Crystal; System; Functional; Remark; Nuclear quadrupole coupling constant C_Q of ¹⁷O [MHz]; Quadrupolar asymmetry
InGaZnO4 in the amorphous phase; "O atom (bonded to 1 In, 1 Ga and 1 Zn; 3.93 Å from the defect) at an O vacancy (charge +2; the missing O was bonded to 1 In and 2 Ga; nearest metals In at 2.1 Å, Ga at 2.6 Å, Ga at 2.7 Å, Ga at 2.8 Å and Zn at 3.0 Å)"; r²SCAN; "such values missed their lab check; a learned potential made the glass; includes a lasting rearrangement of the glass; the sign means little, as η is near 1"; -4.32; 0.99